Computed values

regular silicon-silicon bond near the interface of SiO2 with (001) silicon (structural model 2), 1.9 Å into the Si from interface 1, at a site bonded to 2 O + 2 Si, Fermi level at the VBM of Si by r²SCAN (remark: one site in one model; not checked against measurements) -> formation energy from the neutral site as built (charge +2) 1.81 eV, formation energy from the neutral site as built (charge +1) 1.56 eV, formation energy from the neutral site as built (charge 0) 0.00 eV